{"compound": "InGaZnO4 (R3m) with Sb on 4% of the Zn sites (4.9×10²⁰ cm⁻³)", "system": "crystal with Ga and Zn in separate layers, periodic array of neutral dopants, at the undoped r2SCAN lattice, site symmetry m, no spin-orbit coupling", "method": "DFT (r2SCAN)", "remark": "the same calculation in HSE06 missed its lab check", "Fermi level position above the VBM [eV]": 2.634, "increase in the optical gap ΔEg,opt [eV]": 0.892, "optical effective mass of the conduction electrons [m0]": 0.399, "unscreened Drude plasma energy [eV]": 1.30}
{"compound": "Se-doped InSb (F-43m, 9.0×10²⁰ cm⁻³, 6.25% of Sb sites substituted)", "system": "periodic array of neutral dopants, at the undoped r2SCAN+rVV10 lattice, no spin-orbit coupling", "method": "TASK on r2SCAN geometries", "remark": "the same calculation in HSE06 missed its lab check; the Fermi level is uncertain; the sampled k-points may miss some valleys", "Fermi level position above the VBM [eV]": 1.425, "increase in the optical gap ΔEg,opt [eV]": 1.119}
{"compound": "MgZnO2 (Pmc21) with In on 3.12% of the Zn sites (6.6×10²⁰ cm⁻³)", "system": "ordered alloy, periodic array of neutral dopants, at the undoped r2SCAN lattice, no spin-orbit coupling", "method": "TASK on r2SCAN geometries", "remark": "the same calculation in HSE06 missed its lab check", "Fermi level position above the VBM [eV]": 4.185, "increase in the optical gap ΔEg,opt [eV]": 0.412, "optical effective mass of the conduction electrons [m0]": 0.492, "unscreened Drude plasma energy [eV]": 1.36}
{"compound": "rutile GeO2 (P42/mnm) doped with H on 2.08% of the O sites (1.5×10²¹ cm⁻³)", "system": "periodic array of neutral dopants, at the undoped r2SCAN lattice, no spin-orbit coupling", "method": "HSE06 on r2SCAN geometries", "remark": "this method missed its lab check; the Fermi level is uncertain", "Fermi level position above the VBM [eV]": 4.803, "increase in the optical gap ΔEg,opt [eV]": 1.323}